At the DFT (LDA) level, CsN3 (space group P4/mmm) shows an average ε∞ of 2.735, a n_avg (long-wavelength limit, mean over directions) of 1.654, a birefringence Δn (ne − no) of 0.403 and a softest optical mode frequency at q = 0 (negative if unstable) of 117.3 1/cm. At the DFT (LDA) level, B1 lead sulphide ((001) in-plane biaxial strain of +1%, no out-of-plane cell relaxation) shows an elastic strain energy of 2.694 meV atom⁻¹ and an average in-plane normal stress (+ tensile, − compressive) of 1.696 GPa. According to PBE+D3(BJ), MoS2Se2W (space group P-6m2, no. 187) has an electron effective mass of 0.50 m₀. Measurements on Fe0.5Ni0.5 (alloy, Fm-3m) find a saturation moment per atom of 1.56 μB (single crystal, 300 K, disordered, volume magnetization). At the DFT-PBE level, L10 FeNi (space group P4/mmm, no. 123) shows a total magnetic moment per atom of 1.61 μB per atom. According to PET-OMat-S (machine-learned potential), a two-dimensional crystal of MoS4W (uniaxial strain εyy = +1%, y in-plane and ⊥ shortest lattice vector) (remark: without LO-TO splitting) has a highest-frequency Γ mode without LO–TO splitting of 446 1/cm. According to DFT (r2SCAN), HfO8RuTi2 (space group Pm, no. 6) has a ⟨d⟩ from the Ru site to its 6 NNs of 1.986 Å. At the DFT-PBEsol level, CoPd2PtSi4 (space group Pm, no. 6) (+1% uniaxial deformation along [010]) shows a near-Fermi-level density of states (DOS, window half-width ≈ 0.2 eV) of 0.247 states/eV per atom, an elastic strain energy of 0.368 meV atom⁻¹ and a uniaxial stress (tension positive) of 0.843 GPa. According to revPBE, CdMg2O6Zn3 (space group Pmmm, no. 47) has a calculated lowest direct bandgap of 1.590 eV.